Compound	Case	Functional	Remark	Infrared band strength per cell for out-of-plane polarisation [km/mol]
SiO2(101) (α-cristobalite, 4.9 single silanols/nm²)	band of the O-H stretch of weakly hydrogen-bonded OH bonded to Si and Zr (one mode per cell) at the reacting site after the step Zr-O-H* + HfCl4 → Zr-O-HfCl3* + HCl (earlier: ZrCl4 binds at O-H and loses Cl as HCl, then H2O replaces the grafted group's Cl with OH, releasing HCl (three times)), A_cell = 1.6 nm²	rev-vdW-DF2	not checked against measurements; the product may have lower forms	8.7